SOGGA gives an Au_Ni center in RuPt2NiAl4 (#139) (substitution level 1/4) a mean density of states in a window of roughly ±0.4 eV centred on EF of 0.332 states/eV per atom.

optPBE-vdW predicts that Bi substituting for Se (site 1 of 3) in Be2Zn5S4Se3 (R3m) (1 in 9) (remark: doubtful: the moment doesn't fit the electron count, so bands are partly filled on this k-mesh) has a net spin magnetic moment per cell of 0.745 Bohr magnetons and a max. atomic spin moment ms of 0.202 Bohr magnetons.

DFT-r2SCAN gives NbV3N5 (#8) a cell volume per atom of 10 Å³/atom.

optPBE-vdW predicts that a (10-10)-oriented film of TiCr2 (approx. thickness 8 Å, Mo instead of the outermost Cr) has an E_vac − EF of 4.2 eV.

DFT (LDA) gives OsFeP2 (#26) (remark: doubtful: it includes the strain energy of another functional's geometry) a ΔHf of -0.6 eV atom⁻¹.

DFT (LDA) gives LaZn2GaGe (010) (#44) (8.6 Å thick film) an E_vac − EF of 4.1 eV.

DFT-r2SCAN predicts that a V_Sb[0] center (site 3 of 3) in InGa5As3Sb3 (#25) (relative to the pure elements, supercell of 24 atoms) has a formation enthalpy of 2.9 eV.

DFT (LDA) gives Cu2HgSiSSe3 (010) (#8) (12.0 Å thick film) a surface energy σ of 0.7 J/m2.

MACE-MPA-0 (machine-learned potential) predicts that Co3Cu2Al2 (#160) has a Voigt–Reuss–Hill shear modulus of 59.35 GPa, a modulus of elasticity (Hill average) of 156.3 GPa, a c11 of 240.1 GPa, a c12 of 115.9 GPa, a c13 of 85.62 GPa and a c33 of 230.9 GPa.

DFT-HSE06 gives V3Ru (110) (#225) (8.4 Å thick film) (remark: doubtful: it includes the strain energy of another functional's geometry) a surface energy σ of 3.1 J/m2.

r²SCAN+rVV10 gives fluorite-type NiSi2 (311) (4.9 Å thick film) a surface energy σ of 1.9 J/m2.

DFT-r2SCAN predicts that Ga2PSb (#12) (remark: doubtful: the k-mesh, or the interpolation on it, may be too coarse) has an a-axis length of 6.400 angstrom and a lattice constant b of 3.730 angstrom.

DFT-PBEsol gives Na3CoO2 (100) (#136) (4.6 Å thick film) an ionization energy of 2.2 eV.

DFT-PBEsol gives the (101) surface of Co5Si (P4/mmm) (7.4 Å film) an E_vac − EF of 4.6 eV.

DFT-r2SCAN predicts that InAu2Sb (11-20) (#166) (6.3 Å thick film) (remark: doubtful: the cell's symmetry or starting geometry may have kept it from a lower structure) has a mean density of states in a window of roughly ±0.2 eV centred on EF of 0.567 states/eV per atom.

PET-MAD-S 1.6 (machine-learned potential) predicts that Sn2Ge8SeS5Te4 (#38) has a highest phonon frequency at q = 0 for the cell used in the calculation of 270.6 cm⁻¹.